First-principles data

Formula & Space group & System & Theory & Remark & Result \\
\hline
pristine (010) facet of Pnma NiSi (smallest lattice constant b) & - & Cl atom (bonded to Si, and to Ni of the surface; one of 2 alike) of intact adsorbed SiMeCl3, surface coverage 0.89 nm⁻² & RPBE ΔSCF on r2SCAN+rVV10 geometries & not checked against measurements; the thin slab distorts; the surface is metastable, as it has a lower form; at best metastable, as a reacted form is lower & core-level Cl 2p3/2 binding-energy shift (relative to Cl bonded to Si in gaseous SiMeCl3, after adding the adsorbate-free surface's work function) -3.19 eV \\
w-AlN & - & N$_\text{Al}$ defect, N↑ − N↓ equivalent to 1 μB at q = -1 and 2 μB at q = -2 & HISS & such values missed their lab check & E$_{rel}$ (q = -1, from the q = -2 geometry) 1.50 eV \\
amorphous In-Ga-Zn oxide (In:Ga:Zn = 1:1:2) & - & In atom (bonded to 5 O and 1 H; to 5 O without the defect; 1.85 Å from the defect) at an O vacancy holding two H (charge 0; as two H on metals; the missing O was bonded to 2 In and 2 Zn; nearest metals Zn at 2.1 Å, Zn at 2.2 Å, In at 2.2 Å, In at 2.5 Å and Zn at 3.5 Å) & HSE06 on r2SCAN geometries & such values missed their lab check, which had only other elements; a learned potential made the glass & nuclear quadrupole interaction constant C_Q(¹¹⁵In) -165 MHz \\
bare TiN(100) & - & HfCl4 adsorbed on a full inhibitor layer of pyridine (bound by pyridine → C5H4N* + ½ H2; 4.5 per nm²), less one molecule per cell,, 1.78 nm² cell & r2SCAN+rVV10 & not checked against measurements & E$_{ads}$ of the molecule (negative = bound) -1.20 eV \\
the gas-phase dissociative ionization e⁻ + Ru(C4H6)(CO) → Ru(C4H6) + CO⁺ + 2 e⁻ & - & ligand: butadiene & CCSD(T)//ωB97X-D3(BJ) & not checked against measurements; some of this molecule's thresholds have a large triples correction & thermochemical onset at 0 K 16.22 eV \\
GaN & F$\bar{4}$3m & 1/2[110](001) slip, d = 1.12 Å between the atomic planes on either side of the cut & PBEsol on r2SCAN geometries & not checked against measurements & unstable stacking-fault energy, relaxed only along the normal 4657 mJ/m² \\
gas-phase dissociative electron attachment e⁻ + MgH(tBu) → MgH + tBu⁻ & - & - & r2SCAN-D4//ωB97X-D3(BJ) & not checked against measurements & thermochemical onset at 0 K 1.91 eV \\
thermal ALD of CoAl on Al/Co-terminated CoAl(110) from Co(iPr-dad)2, then Al(N(CH3)2)3, then H2 & - & doses: 10 Pa for 2 s then 100 Pa for 10 s then 100 Pa for 10 s, with 5 s purges, iPr-dad: 1,4-diisopropyl-1,4-diazabutadiene & a mean-field microkinetic model on r2SCAN+rVV10//rev-vdW-DF2 (worse than guessing on published processes) & this model missed its lab check; the model has no sink for the precursor's carbon, so any that stays limits growth; the slab's lower magnetic state isn't used; the cycles deposit an excess of the co-reactant's metal, with solid AlN favoured & net growth per cycle of aluminum at a deposition temperature of 300 °C 3.0 atoms/nm²; net growth per cycle of cobalt at a deposition temperature of 300 °C 0.00 atoms/nm² \\
gaseous SnMe3(OSiH3)⁺ & - & doublet, cation of: trimethyl(siloxo)tin & ωB97X-D3(BJ) & - & length of the shortest bond between central Sn and ligand C 2.098 Å; center-to-ligand d$_{max}$(Sn–C) 2.484 Å; R_Sn–O 1.912 Å; smallest ∠(C–Sn–C) 99 degrees; largest C–Sn–C bond angle 133 degrees; θ$_{min}$(C–Sn–O) 92 degrees \\
non-crystalline In-Zn oxide of metal composition In:Zn = 1:3 & - & Zn atom (bonded to 4 O; 3.31 Å from the defect) at interstitial H (charge -1; as H on metal; nearest metals Zn at 1.7 Å, Zn at 1.8 Å, Zn at 2.5 Å, Zn at 2.6 Å and Zn at 3.0 Å) & DFT-r2SCAN & not checked against measurements; a learned potential made the glass; usually not the lowest form at this charge; includes a lasting rearrangement of the glass; without the cell's charged background, about 0.2 eV higher per unit of positive charge; with the core hole its sign may differ & initial-state Zn 1s core-level shift (CLS) from the mean Zn binding energy in the defect-free film -0.23 eV; Zn 1s binding energy shift without final-state effects, relative to the same atom in the absence of the defect 0.15 eV \\
B-doped Si (Fd-3m, 7.7×10²⁰ cm⁻³, 1.56 at.% substitutional B) & - & non-SOC calculation, ordered array of neutral impurities, host at its undoped r2SCAN lattice constants & DFT-r2SCAN & the same calculation in HSE06 missed its lab check & calculated band-gap change ΔE$_{g}$ for jellium hole doping of the pure host to the same carrier concentration 0.016 eV; hole optical effective mass (undoped host, same hole concentration, jellium background) 0.366 mₑ; unscreened ħω_p (undoped host, same hole concentration in jellium) 1.71 eV \\
Hf4CuP & P4/mcc & r2SCAN structure & r2SCAN + Boltzmann transport with a constant mean free path & this method missed its lab check; the bands' parts of the mean Hall coefficient nearly cancel, so unequal scattering could change even its sign & apparent carrier conc. n$_{Hall}$ at 295 K (from magnitude of avg. R$_{H}$) 3.46 ×10²² cm⁻³; carrier Hall mobility normalised to a mean free path of 1 nm at 295 K 1.12 cm²/(V s) \\
isolated system of one neutral cesium atom and one neutral lead atom & - & lowest-energy electronic solution found, interaction potential in units of the bare nucleus–nucleus Coulomb energy & scalar-relativistic r2SCAN & not checked against measurements; lacks spin-orbit coupling, which matters here & V(r)/[Z₁Z₂e²/(4πε₀r)] at a separation of 2 Å 0.000310; V(r)/[Z₁Z₂e²/(4πε₀r)] at a separation of 2.2 Å 0.000162; V(r)/[Z₁Z₂e²/(4πε₀r)] at a separation of 2.4 Å 7.6e-05; V(r)/[Z₁Z₂e²/(4πε₀r)] at a separation of 2.6 Å 2.2e-05; V(r)/[Z₁Z₂e²/(4πε₀r)] at a separation of 2.8 Å -2.37e-05; V(r)/[Z₁Z₂e²/(4πε₀r)] at a separation of 3 Å -5.35e-05 \\
C at the Cu/SiO$_{2}$ coincidence phase boundary, (111) plane of Cu against the O-terminated (0001) plane of α-quartz SiO$_{2}$ & - & one solute atom per 0.66 nm², with SiO$_{2}$ strained 2.8% and 2.8% to fit a 4:1 surface-cell match at 0° rotation & RPBE & the same calculation in r2SCAN missed its lab check; an idealized interface, with no sites tried inside the SiO2; a lower, rearranged form isn't counted; the fracture surfaces are metastable; the conductor would break within itself first; the bare oxygen-rich face may have a lower form & free-surface minus interface segregation energy per solute atom (Rice-Wang, negative = embrittling), with the solute on the Cu fracture surface -0.72 eV \\
non-crystalline In–Ga–Zn oxide with [In]:[Ga]:[Zn] = 3:1:1 & - & O atom (bonded to 2 In and 2 Zn at 2.08 to 2.13 Å), non-defective cell, melt-quench realization 4 & HSE06 on r2SCAN geometries & such values missed their lab check; a learned potential made the glass & ¹⁷O C_Q 4.45 MHz \\
gaseous MoO2Cl2(NMe3) & - & name: dichlorodioxo(trimethylamine)molybdenum & ωB97X-D3(BJ) & - & largest Cl–Mo–N bond angle 171 degrees; θ$_{min}$(Cl–Mo–O) 102 degrees; largest Cl–Mo–O bond angle 123 degrees; nitrogen–molybdenum–oxygen angle 83 degrees; O–Mo–O interatomic angle 110 degrees \\